Calculated properties

DFT-PBE gives SrMgS2 (No. 166) a hole conductivity effective mass (directional harmonic mean) of 0.468 m0.
GLLB-SC predicts that Be2YN2Cl (P-6m2) (+1.6% biaxial strain in the (0001) plane) (remark: doubtful) has a hole conductivity effective mass (directional harmonic mean) of 1.482 m0.
WC gives a 2D sheet of Bi2Se3 a hole conductivity effective mass (directional harmonic mean) of 0.972 m0.
GFN1-xTB (tight binding) predicts that TiO2(B) (+3% equibiaxial strain in (001)) (remark: doubtful) has a hole conductivity effective mass (directional harmonic mean) of 2.933 m0. In experiments on unstrained TiO2 (anatase, I41/amd), the hole mass is 0.8 m_e (298 K).
DFT-PBE gives MgCd2HgSe4 (No. 25) (-1.5% strain applied along the [010] axis) (remark: doubtful) a hole conductivity effective mass (directional harmonic mean) of 0.578 m0.
PW91 gives LuNbO4 (No. 4) (remark: doubtful) a hole conductivity effective mass (directional harmonic mean) of 2.142 m0.
RPBE gives Ag2GaAlO4 (No. 12) (lattice fixed to that of Na2GaAlO4) (remark: doubtful) a hole conductivity effective mass (directional harmonic mean) of 1.029 m0.
DFT-PBE predicts that Sr2HfTiO6 (Amm2) (-3% biaxial strain in the (001) plane) (remark: doubtful) has a hole conductivity effective mass (directional harmonic mean) of 1.369 m0 and a strain energy Es of 25.10 meV/atom.